Within BEEF-vdW, the (100) surface of SrAg2Zn2 (P4/nmm) (4.5 Å film) (remark: doubtful) is found to have a workfunction of 3.6 eV.

Within MVS, a sheet of NbTi2Sn2S10 (C2/m) (2 layers) (remark: doubtful: the cells may differ in a second way, such as a distortion that only some of them made, so their differences needn't come from the stated change) is found to have a workfunction of 6.0 eV.

Y2AuCuSi2(11-20) (No. 187) (8.3 Å thick layer) was studied in hybrid DFT (HSE06) (remark: doubtful: this k-mesh is coarse for a metal), where its workfunction equals 3.8 eV.

ZrPd2In(110) (No. 123) (9.6 Å thick layer) was studied in hybrid DFT (HSE06), where its workfunction equals 4.1 eV.

The (100) surface of LaPdGeP (P4/nmm) (8.3 Å film) was studied in r2SCAN+SOC, where its workfunction equals 3.8 eV.

Mg2Zn2Al(100) (No. 127) (9.9 Å thick layer) was studied in HSEsol, where its workfunction equals 3.6 eV.

The (010) surface of Ca2AuGa (Amm2) (4.1 Å film) was studied in DFT (r2SCAN), where its workfunction equals 2.4 eV.

A sheet of Mn2SSe2 (R-3m) (1 layer) was studied in hybrid DFT (HSE06), where its workfunction equals 5.9 eV.

A (10-10)-oriented film of YCuPb (≈8 Å thick, Cu → Au substitution at the outermost Cu sites) was studied in DFT (PBEsol), where its workfunction equals 4.7 eV.

LaAu2GaSn(100) (No. 129) (9.1 Å thick layer) was studied in DFT (r2SCAN), where its workfunction equals 4.1 eV.

Within DFT (r2SCAN), BaAl2Sn2(100) (No. 139) (9.3 Å thick layer) is found to have a workfunction of 4.0 eV.

Within DFT (PBEsol), Hf4TaN4(101) (No. 87) (11.4 Å thick layer) is found to have a workfunction of 3.4 eV.

Within r2SCAN+SOC, RuIr3(111) (No. 221) (8.8 Å thick layer) is found to have a workfunction of 5.4 eV.

Within HISS, La5NS4(110) (No. 139) (8.6 Å thick layer) is found to have a workfunction of 1.9 eV.

Within vdW-DF3-opt1, Hf6CuTe2(10-10) (No. 189) (13.0 Å thick layer) is found to have a workfunction of 3.9 eV.

Within PBEsol+SOC, a (0001)-oriented film of NbAu4 (~12 Å thick ({111} of the parent cubic lattice), outermost Au replaced by Ag) is found to have a workfunction of 4.6 eV.